Simulation summary

According to r2SCAN+rVV10//rev-vdW-DF2, the reaction Ni(tmeda)* → Ni(CH3N(CH2)CH2CH2N(CH3)CH3)* + H* on Ni/Si-terminated NiSi(111) (tmeda: tetramethylethylenediamine) (remark: the same calculation in rev-vdW-DF2 missed its lab check) has an Ea from the adsorbed reactant of 1.62 eV.